First-principles data

Within r2SCAN meta-GGA, Ti substituting for Si at the Σ3 (112)[1-10] symmetric tilt grain boundary in fluorite CoSi2 (substituting on the most open Si site, one solute atom per 1.04 nm²) (remark: not checked against measurements) is found to have a segregation energy from a substitutional site in bulk CoSi2 (negative if bound) of -0.14 eV.
A C atom (bonded to 3 H and C; one of 3 alike) of intact adsorbed AlEt3 on TiN(111), with a full layer of NH in the places of the next N (coverage 1.08 per nm²) was studied in r²SCAN ΔSCF on r²SCAN+rVV10 geometries (remark: not checked against measurements; an idealized termination; the hole is probably overscreened in this small cell), where its core-level C 1s binding-energy shift (relative to C bonded to 3 H and C in gaseous AlEt3, after adding the adsorbate-free surface's work function) equals -2.87 eV and its final-state (screening) part of the C 1s shift (relative to C bonded to 3 H and C in gaseous AlEt3, after adding the adsorbate-free surface's work function) equals -1.45 eV.
Within BEEF-vdW on rescaled rev-vdW-DF2 geometries, Zr in place of one Ni atom in the top plane of the ferromagnetic Ni(100) surface (remark: the same calculation in rev-vdW-DF2 missed its lab check on pure metals) is found to have a substitution energy (Zr taken from solid Zr, Ni returned to ferromagnetic solid Ni) of -1.67 eV and a segregation energy (from the like site 5.2 Å deep, negative if this site is favored) of -0.74 eV.
Within TASK, B_Si with additional H near the SiO2/Si(001) interface of model 2 (0.6 Å into the amorphous SiO2 from interface 1) (remark: one site in one model; one charge is only metastable; the same calculation in HSE06 missed its lab check) is found to have a transition level above valence band of Si (+2/+1) of -0.25 eV, a transition level above valence band of Si (+2/0) of -1.29 eV and a transition level above valence band of Si (+1/0) of -2.33 eV.
Within r2SCAN meta-GGA, Cl occupying an off-center position inside the Ir vacancy in iridium (Ir) (Fm-3m, #225) (108-site supercell) (remark: not checked against measurements) is found to have a site preference energy (by which it's more stable than interstitial Cl, with any replaced atom going to the bulk) of 3.86 eV.
the surface reaction SiClCH2CHCH2_ads → SiCH2CHCH2_ads + Cl_ads on NiSi(010) terminated by both Ni and Si atoms (axis convention b < a < c) was studied in harmonic transition-state theory on RPBE//rev-vdW-DF2, where its log10 of the forward rate constant in s⁻¹ (200 °C) equals 8.1, its log10 of the forward rate constant in s⁻¹ (300 °C) equals 8.8, its log10 of the forward rate constant in s⁻¹ (400 °C) equals 9.4 and its log10 of the backward rate constant in s⁻¹ (300 °C, per site at unit coverages) equals 10.0.
Within r²SCAN+rVV10, a shorted FeCAP made of (001)-oriented Pca21 Hf0.5Zr0.5O2 and (111)-oriented, tantalum-terminated TaN electrodes (8 cation planes thick, ordered alloy, rock-salt TaN strained to fit the film, abrupt single-domain model, polarization counted from cubic fluorite, with 1/2 H added for each outermost cation at its top interface, polarized toward the top interface, at the interface that the polarization points away from) (remark: not checked against measurements; an electrode reconstructed) is found to have an areal density of contacts from the film's O to the electrode's Ta of 22.7 per nm², a shortest length of contacts from the film's O to the electrode's Ta of 2.12 Å, a mean length of contacts from the film's O to the electrode's Ta of 2.18 Å, an areal density of contacts from the film's Zr to the electrode's Ta of 13.9 per nm², a shortest length of contacts from the film's Zr to the electrode's Ta of 2.90 Å and a mean length of contacts from the film's Zr to the electrode's Ta of 3.46 Å.
polar o-phase (Pca21) HfO2 containing uncompensated O vacancies at a site concentration of 3.12% (clamped to the polar phase's (001) plane at -2% biaxial strain, in its own lowest orientation, Hf32O62 cell) was studied in r²SCAN+rVV10, where its mean Bader charge of Hf equals 2.65 e and its mean Bader charge of O equals -1.37 e.
Within HSE06 hybrid DFT, a near-interfacial C_i defect in the SiO2-on-4H-SiC(11-20) structure (0.7 Å into the 4H-SiC from interface 2, bonded to 1 C + 3 Si at charge +2, bonded to 1 C + 3 Si at charge -2) (remark: one site in one model; the defect moves or rebonds away from this site) is found to have a net spin moment (charge state -1) of 1 μB, a length of the C atom's shortest bond, to C (charge state -1) of 1.579 Å, an intrinsic atomic orbital (IAO) charge of the C atom (charge state -1) of -0.79 e and a largest Hirshfeld spin of one atom, on C (charge state -1) of 0.58 μB.
Within r²SCAN ΔSCF on HSE06 geometries, a Hf atom (bonded to 6 O at 2.06 to 2.30 Å and 1 Hf at 3.82 Å; 2.0 Å from the defect's centre; 2.2 Å into the amorphous HfO2 from the SiO2/HfO2 interface nearest the channel's upper face) at an O vacancy (charge 0; 1.1 Å into the amorphous HfO2 from the SiO2/HfO2 interface nearest the channel's upper face) in a stack of Si(001)/SiO2/HfO2 stack (remark: atoms' shifts narrowly missed their lab check; one small model of the interface; a final state kept from drawing electrons into an empty level; the frozen core made Hf's shifts 21% too large in test molecules) is found to have a core-level Hf 4f binding-energy shift (relative to the mean line inside the amorphous HfO2 without the defect) of -0.70 eV.
Within r2SCAN meta-GGA, V_Si near the Si2N2O/Si(001) interface (9.0 Å into the Si from interface 2, at a site bonded to 4 Si) (remark: one site in one model; one charge is only metastable; a nearby site is lower; a lower state of another sort isn't counted; a broken-symmetry spin state; the same calculation in HSE06 missed its lab check) is found to have a transition level above valence band of Si (+1/0) of -0.02 eV.
Within r²SCAN+rVV10, a fluorine adatom on hafnium (0001) (remark: not checked against measurements; the program warned about an electronic state; the slab's magnetism may be an artefact) is found to have an adsorption energy from the free atom (negative if bound) of -6.697 eV.
Within ωB97M-V/SMD//B3LYP-D4, the aqueous cleavage of the Ti-O bond of TiF3-OSi(OH)3 (a cluster model of a silicate of Ti) by HF (3 further explicit waters, etchant at 1 mol/L, a path on which the metal first binds the new group) (remark: this method missed its lab check; the metal has fewer neighbors than in many solids, so may react far more easily than its film; the metal may hold too few waters; ωB97M-V's barriers on metals are below measured ones; forms with a further bridge, which can be much lower, were left out) is found to have a gas-phase electronic part of the Gibbs energy barrier at 25 °C of 8.9 kJ/mol, a continuum solvation part of the Gibbs energy barrier at 25 °C of 27.5 kJ/mol, a zero-point part of the Gibbs energy barrier at 25 °C of 0.7 kJ/mol, a thermal enthalpy part of the Gibbs energy barrier at 25 °C of -3.2 kJ/mol and an entropic (-TΔS) part of the Gibbs energy barrier at 25 °C of 6.8 kJ/mol.
the short-circuited Pt/KNbO3/Pt heterostructure (tetragonal P4mm film, all layers (001)-oriented) (16 cation planes thick, ending in NbO2 below and KO above, fcc Pt strained to fit the film, abrupt single-domain model, polarized toward the top interface, reached by spontaneous reversal from the opposite polarity) was studied in TASK on r²SCAN+rVV10 geometries (remark: the same calculation in HSE06 missed its lab check; a band edge is near the Fermi level in r2SCAN+rVV10, so carriers may spill into the film), where its electron barrier (interface that the polarization points away from) equals 0.18 eV, its electron barrier (interface that the polarization points toward) equals 0.28 eV, its hole barrier (interface that the polarization points away from) equals 2.27 eV and its hole barrier (interface that the polarization points toward) equals 2.17 eV.
Within PBEsol on HSE06 geometries, W substituting for Zr in baddeleyite (zirconia) (charge -1, spin 3/2, about C1 symmetry) is found to have a net spin on all the O atoms of 0.70 electrons, a net spin on all the W atoms of 1.99 electrons and a net spin on all the Zr atoms of 0.31 electrons.
A Zn atom (bonded to 4 O; 3.38 Å from the defect) at an O vacancy (charge 0; the missing O was bonded to 3 Ga and 1 Zn; nearest metals Ga at 1.6 Å, Ga at 1.7 Å, Ga at 2.1 Å, Zn at 2.4 Å and Ga at 3.1 Å) in amorphous GaZnO_x (Ga/Zn = 1/2) was studied in HSE06 on r²SCAN geometries (remark: such values missed their lab check; a learned potential made the glass; the sign means little, as η is near 1), where its quadrupole coupling C_Q of ⁶⁷Zn equals 19.5 MHz.
the first-order saddle point on the gas-phase protolysis pathway from B(CH3)3 + CH3CH2OH to B(CH3)2(OCH2CH3) + CH4 (singlet path) was studied in ωB97X-D3(BJ), where its magnitude of the imaginary frequency equals 1388 cm-1, its B-H distance (additional bond between the two reactants) equals 1.44 Å, its B-H Mayer bond order (additional bond between the two reactants) equals 0.17 and its total Hirshfeld charge on the first reactant's atoms equals -0.09 e.
A Zn atom (bonded to 4 O; 3.37 Å from the defect) at an O vacancy holding one H (charge +1; as H on metal; the missing O was bonded to 2 Ga and 2 Zn; nearest metals Zn at 1.7 Å, Ga at 1.9 Å, Ga at 2.3 Å, Zn at 2.4 Å and Ga at 3.4 Å) in amorphous 1:3:2 indium-gallium-zinc oxide was studied in HSE06 on r²SCAN geometries (remark: such values missed their lab check; a learned potential made the glass; the sign means little, as η is near 1), where its quadrupole coupling C_Q of ⁶⁷Zn equals -25.7 MHz.
An In atom (bonded to 6 O; 3.17 Å from the defect) at interstitial H (charge -1; as a hydroxyl; nearest metals In at 2.6 Å, In at 2.7 Å, In at 2.9 Å, In at 3.2 Å and In at 3.2 Å) in amorphous In2O3 was studied in r2SCAN meta-GGA (remark: not checked against measurements; a learned potential made the glass; metals trap two of the electrons, and in HSE06 such forms are almost never as stable as charge +1; includes a lasting rearrangement of the glass; without the cell's charged background, about 0.2 eV higher per unit of positive charge; with the core hole its sign may differ), where its initial-state In 1s binding-energy shift (relative to its element's mean in the defect-free film) equals -0.28 eV and its initial-state In 1s binding-energy shift (relative to the same atom without the defect) equals 0.21 eV.
gaseous ScHEt2 (name: diethylhydridoscandium) was studied in G0W0@ωB97X-D3(BJ)//ωB97X-D3(BJ) (remark: not checked against measurements), where its binding energy of occupied level 1 (counted from the highest, with levels of like energy grouped) equals 8.5 eV, its binding energy of occupied level 2 (counted from the highest, with levels of like energy grouped) equals 8.6 eV, its binding energy of occupied level 3 (counted from the highest, with levels of like energy grouped) equals 9.5 eV, its binding energy of occupied level 4 (counted from the highest, with levels of like energy grouped) equals 12.6 eV, its binding energy of occupied level 5 (counted from the highest, with levels of like energy grouped) equals 13.2 eV and its binding energy of occupied level 6 (counted from the highest, with levels of like energy grouped) equals 14.9 eV.
Within DD-r²SCAN, Ni on Ti's site in rutile TiO2 (P42/mnm) (net spin 1 μB at charge +1 and 0 μB at charge 0) (remark: one charge is never the lowest (negative U); the spin is unsure; the same atoms are lower as another defect; depends on the cell's size; the host also self-traps holes; from an extrapolated curve; such barriers missed their lab check, and real ones can be far lower) is found to have a classical capture barrier from the configuration-coordinate curves (hole capture at charge 0) of 0.10 eV and a Marcus capture barrier (hole capture at charge 0) of 0.09 eV.
The recoil ejection of Zn from the surface of wurtzite ZnO(10-10), initially bare, with O replaced by 2 Cl at 1.5 per nm² (kick along the outward normal to the Zn atom, which has 2 Zn-O and 2 Zn-Cl bonds to the surface and lies 2.85 Å below the highest atom, 1.34 nm² cell at 0 K) was studied in r2SCAN meta-GGA, where its mean length of its Zn-O bonds to the surface (before the kick) equals 1.94 Å, its mean length of its Zn-Cl bonds to the surface (before the kick) equals 2.31 Å, its Bader charge of the kicked Zn (before the kick) equals 1.21 e, its mean Bader charge of the Cl bonded to it (before the kick) equals -0.61 e and its mean Bader charge of the O bonded to it (before the kick) equals -1.27 e.
TS2 for cleavage of the Si–N bond of Si(OH)3–NHSiH3 (silicon nitride cluster model) by aqueous HF (6 further explicit waters, etchant at 1 mol/L, associative path; at this point: Si-N breaks) was studied in ωB97M-V/SMD//B3LYP-D4, where its Si-N Wiberg bond order (bond to the leaving group) equals 0.08, its intrinsic atomic orbital charge on the central Si equals 1.97 e and its intrinsic atomic orbital charge on the leaving N equals -1.01 e.
the aqueous equilibrium [Ag(SO4)(H2O)3]⁻ ⇌ [Ag(SO4)(OH)]²⁻ + 2 H2O + H⁺ (ligand, in any protonation state: sulfate) was studied in DLPNO-CCSD(T)/CBS//B3LYP-D4 plus ωB97M-V/SMD solvation with no outer waters and a literature proton hydration energy (remark: the same calculation in ωB97M-V/SMD missed its lab check; the method's mean absolute error on like measurements is 4.4 log units; a structure keeps a stray imaginary mode), where its pKa at 25 °C equals 10.6.